First-principles data

With transition-state theory on HSE06-D3(BJ)//r2SCAN+rVV10, we obtain for tetrakis(ethylmethylamido)hafnium adsorbed on a full inhibitor layer of butanethiol (bound by BuSH + OH* → C4H9S* + H2O; 3.3 per nm²) on a-HfO2 with an OH site density of 6.7 sites/nm² (1.19 nm² surface unit cell, gas-phase pressure of 10 Pa) (remark: not checked against measurements; one patch of a glass that a learned potential made; with estimated vibrations) a log10 of the equilibrium fractional coverage by the intact molecule at 250 °C, ignoring reactions of -8.8. Calculations on a surface Si atom (bonded to H and 2 Si, and to C of the adsorbate; 1.4 Å below the adsorbate-free surface's top heavy atom) beside reacted benzaldehyde (inserted into a surface Si-Si bond) on Si(100)-(2×1), with one OH and one H on each dimer, and every OH on the same side of the row (coverage 0.85 per nm²) with HSE06 ΔSCF on r2SCAN+rVV10 geometries (remark: its lab check passed, but had no case like this; other products may be lower) yield a Si 2p3/2 binding energy (referenced to the vacuum level of the adsorbate-free surface, calibrated to one measured line) of 104.02 eV and a ΔBE(Si 2p3/2) vs. the substrate peak of 0.34 eV. Calculations on a P-for-F substitution (PF) in fluorite CaF2 with DD-RSH-CAM yield a closest phosphorus–fluorine distance, charge state +6 of 1.57 Å, a magnitude of the P displacement from its lattice site for defect charge +6 of 0.00 Å, a closest phosphorus–fluorine distance, charge state +4 of 1.59 Å, a magnitude of the P displacement from its lattice site for defect charge +4 of 1.94 Å, a closest phosphorus–fluorine distance, charge state +2 of 1.67 Å and a magnitude of the P displacement from its lattice site for defect charge +2 of 0.26 Å. Calculations on bis(ethylcyclopentadienyl)ruthenium adsorbed on a full inhibitor layer of trimethoxy(phenyl)silane (bound by SiPh(OMe)3 + H* → SiC8H11O2* + CH4O; 2.1 per nm²) on a-SiO2 with an OH site density of 4.1 sites/nm² (slab cell with a surface area of 1.45 nm²) with transition-state theory on rev-vdW-DF2//r2SCAN+rVV10 (remark: not checked against measurements; one patch of a glass that a learned potential made; the slab has a lower form; with estimated vibrations) yield a log10 of the molecular desorption rate constant in s⁻¹ at 150 °C of 12.2.